Task: estimate the DFT (PBE) result for orthorhombic CuZnInSb2 in Pmmm, No. 47.
Answer: longest In–neighbour distance in the first coordination sphere 3.138 Å

Task: estimate the DFT (PBE) result for SnSiO4 in Cc (+3.6% shear strain between [010] and [001]).
Answer: calculated lowest direct band-gap energy E_dir 3.102 eV